{"formula": "c-BN", "case": "C-for-N substitution (C_N), charge -1, atom: B with 1 C at 1.55 Å and 3 N at 1.59 Å, 1.6 Å from the defect", "xc": "HSE06 ΔSCF on r²SCAN geometries", "remark": "such values missed their lab check, which had only other elements", "ΔEB(B 1s) relative to the perfect crystal [eV]": -2.03}